Computed values

GaIr2Mo (P4/mmm, #123) was studied in DFT (r2SCAN), where its shortest Ir–Ga distance equals 2.63 Å and its shortest Ir–Mo distance equals 2.73 Å.
La2MnAlS6 (P21/c) was studied in DFT (r2SCAN), where its shortest Al–S distance equals 2.32 Å, its shortest Mn–S distance equals 2.36 Å and its shortest La–S distance equals 2.90 Å.
MgAgAu4Al2 (R-3m) was studied in DFT (r2SCAN), where its shortest Mg–Au distance equals 2.71 Å, its shortest Au–Al distance equals 2.74 Å and its shortest Ag–Au distance equals 2.81 Å.
BaGe2Sn2 (I4/mmm, #139) was studied in DFT (r2SCAN), where its shortest Ge–Ge distance equals 2.80 Å, its shortest Sn–Ge distance equals 2.89 Å and its shortest Ba–Sn distance equals 3.78 Å.
Th2MgRuTl (P21/m) was studied in DFT (r2SCAN), where its shortest Mg–Ru distance equals 2.74 Å, its shortest Th–Ru distance equals 2.77 Å and its shortest Mg–Tl distance equals 2.95 Å.
C2SY4Zn (P-6m2, #187) was studied in DFT (r2SCAN), where its shortest Y–C distance equals 2.51 Å, its shortest Y–S distance equals 2.84 Å and its shortest Y–Zn distance equals 3.17 Å.
Within DFT (r2SCAN), BCoCr (Fmmm, #69) is found to have a shortest B–B distance of 2.09 Å, a shortest Co–B distance of 2.14 Å and a shortest Cr–B distance of 2.22 Å.
Ca8In (I4/mmm, #139) was studied in DFT (r2SCAN), where its shortest Ca–Ca distance equals 3.51 Å and its shortest Ca–In distance equals 3.64 Å.